| formula | space group | case | method | result |
|---|---|---|---|---|
| Pb2O3 | - | (001)-oriented slab, approximately 9 Å thick, with Ge on the outermost Pb sites | DFT (PBEsol) | mean NN distance 2.074 Å; z_max − z_min of the atomic positions 8.209 Å; nearest-neighbour distance from a substitution site to the rest of the slab 1.682 Å |
| Ba3WO6(010) | C2/m, No. 12 | 6.1 Å thin film | HSE06 hybrid DFT | mean NN distance 2.101 Å; slab thickness d between the centres of the outermost atoms 4.819 Å; minimum atomic pair distance r_min 1.799 Å |
| YCoGe2 | Cmcm | (100) surface, 8.2 Å film | r2SCAN meta-GGA | mean NN distance 2.437 Å; slab thickness d between the centres of the outermost atoms 6.926 Å; minimum atomic pair distance r_min 2.255 Å |
| HfSn2S6 | P-31m, No. 162 | ultrathin sheet, N = 2 layers | HSE06+D3 | mean NN distance 2.556 Å; z_max − z_min of the atomic positions 9.067 Å; average interlayer spacing 6.166 Å |
| Ti4Al3(0001) | P6_3/m, No. 176 | 9.0 Å thin film | r2SCAN meta-GGA | mean NN distance 2.721 Å; slab thickness d between the centres of the outermost atoms 6.826 Å; minimum atomic pair distance r_min 2.676 Å |
| Pd5Cu4(101) | I4/mmm, No. 139 | 10.1 Å thin film | r2SCAN meta-GGA | mean NN distance 2.563 Å; slab thickness d between the centres of the outermost atoms 8.826 Å; minimum atomic pair distance r_min 2.491 Å |
| AsTe2 | - | (0001)-oriented slab, approximately 11 Å thick, with S on the outermost Te sites | DFT (PBEsol) | mean NN distance 2.663 Å; z_max − z_min of the atomic positions 7.024 Å; nearest-neighbour distance from a substitution site to the rest of the slab 2.538 Å |
| BaLaS2F | P4/nmm | (100) surface, 6.3 Å film | r2SCAN meta-GGA | mean NN distance 2.625 Å; slab thickness d between the centres of the outermost atoms 4.412 Å; minimum atomic pair distance r_min 2.464 Å |